Calculated properties

PtZn2Ge in P6_3/mmc, No. 194 by BEEF-vdW => volume 16.8 Å³/atom
ReTiMoS6 in P3m1, No. 156 by r2SCAN+D3(BJ) => volume 18.0 Å³/atom
GaSc4N5 in I4/m, No. 87 by r²SCAN (remark: doubtful) => mean electron effective mass 0.36 m_e
MoVS2Se2 in P3m1, No. 156, at 2 GPa by DFT-LDA => net magnetic moment 0.07 μB/atom
AgSn2Te3 in Immm, No. 71, under uniaxial strain of +3% in the [010] direction by HSE => density of states within about 0.2 eV of the Fermi level 0.357 states/eV per atom, energy relative to the unstrained cell 6.273 meV/atom, uniaxial stress, positive in tension 2.250 GPa
CsZn4BiAs2 in P4/mmm, No. 123 by r²SCAN => lowest optical phonon at the zone centre (negative if imaginary) -41.55 cm⁻¹
CsScTe2 in P6_3/mmc, No. 194 by r2SCAN+D3(BJ) => volume 35.4 Å³/atom
K2CaZn2Te4 in C2/m, No. 12 by DFT-LDA => volume 30.0 Å³/atom
YLuPBiO8 in I-4m2, No. 119 by r2SCAN+D3(BJ) => volume 13.5 Å³/atom
Ca4Cd in I4/m, No. 87 by GGA-PBEsol (remark: without LO-TO splitting) => highest zone-center phonon frequency 168 cm-1
LiSrCuF6 in P312, No. 149, under uniaxial strain of +1.5% in the [1-100] direction by GGA-PBEsol (remark: without LO-TO splitting) => highest zone-center phonon frequency 494 cm-1
MgCu2WO6 in R3, No. 146 by AM05 => largest spin moment on one atom 0.000 μB
CsRbLi2BrCl3 in Cm, No. 8 by PET-MAD-S 1.6 (machine-learned potential) => volume 29.6 Å³/atom
SrPdF6 in Fm-3m, No. 225, biaxial ε_∥ = +3%, (001) plane by HSEsol => computed band gap 4.55 eV
Ti3B2 in P4/mbm, No. 127, at the lattice parameters of V3B2 by GGA-PBEsol => density of states within about 0.2 eV of the Fermi level 0.919 states/eV per atom
LuAlSn in P-6m2, No. 187 by GGA-PBEsol => formation energy -0.36 eV/atom
HfMoZrCN2 in Cmcm by HLE17 => density of states within about 0.4 eV of the Fermi level 0.603 states/eV per atom
In3GaS3Se3 in R3, No. 146 by DFT-LDA => bulk modulus 78 GPa
Al7P4As3 in R3m, No. 160 by EV93 => mean electron effective mass 0.36 m_e
InPS2Se2 in P1, No. 1 by GGA-PBEsol => elastic Debye temperature 192.5 K
Ti2AgPtGa2 in P-6m2, No. 187 by SevenNet-l3i5 (machine-learned potential) => lowest optical phonon at the zone centre (negative if imaginary) 62.68 cm⁻¹
ZrSnO4 in I-4m2, No. 119, (001)-plane biaxial strain: +2.4%, cell clamped out of plane by rigid-ion Morse (force field) => energy relative to the unstrained cell 24.39 meV/atom, mean in-plane stress, positive in tension 10.99 GPa
BaCa3Pd in Pm-3m, No. 221 by AM05 => formation energy -0.24 eV/atom
ZnAs2 in P-3m1, on the lattice of HgAs2 by GGA-PBEsol => mean distance to the nearest neighbour 2.724 Å, mean distance from the Zn site to its 6 nearest neighbours 2.998 Å